DFT results

Crystal & Space group & Case & Method & Result \\
\hline
GaS (gallium(II) sulfide) & - & 2D sheet, using the GaSe cell parameters & rSCAN & EA 4.5 eV \\
In2GaAlO6 & R3 & - & GW (G0W0@PBE) & calculated band gap 3.7 eV \\